DFT results

formula & symmetry & case & method & result \\
\hline
CaCu4In & F-43m & +1% biaxial strain in the (110) plane & PET-OMat-S (machine-learned potential) & energy difference ΔE with respect to the unstrained lattice 1.418 meV per atom; avg. in-plane stress (+ = tension) 1.400 GPa \\
InCrTe4 & P2/m & -3% uniaxial strain along [010] & SevenNet-l3i5 (machine-learned potential) & energy difference ΔE with respect to the unstrained lattice 2.659 meV per atom; uniaxial normal stress (compression negative) -0.994 GPa \\
IrMn4Ta5 & P4/mmm & -1.2% uniaxial strain along [110] & r²SCAN & energy difference ΔE with respect to the unstrained lattice 1.416 meV per atom; uniaxial normal stress (compression negative) -2.476 GPa \\
B2NSb & - & ultrathin sheet, +2.25% biaxial strain in its plane & r²SCAN & energy difference ΔE with respect to the unstrained lattice 10.97 meV per atom; mean normal membrane stress (tension positive) 2.324 N/m \\